When Ni2NbTi3 (space group Fmm2) is calculated with PET-OMat-S (machine-learned potential), the heat of formation is -0.27 eV atom⁻¹.